A (1 1 0)-oriented surface of molybdenum silicide Mo5Si3 [#140] (outer planes as cut: Mo2/Mo2Si2/Mo2/Si at depths of 0.0/1.4/2.7/3.6 Å, axes: 9.7 × 9.7 × 4.9 Å) was studied in r2SCAN+rVV10//rev-vdW-DF2 (remark: not checked against measurements), where its work function φ equals 3.84 eV.